With DFT (r2SCAN), we obtain for an In atom (bonded to 5 O; 3.12 Å from the defect) at an O vacancy (charge +2; the missing O was bonded to 2 In and 2 Zn; nearest metals Zn at 2.3 Å, Zn at 3.1 Å, In at 3.1 Å and In at 3.2 Å) in low-density non-crystalline InGaZnO4 (mass density 5.24 g/cm³) (remark: such values missed their lab check, which had only other elements; a learned potential made the glass) a C_Q (e²qQ/h) of ¹¹⁵In of -282 MHz and an EFG asymmetry parameter η of 0.48.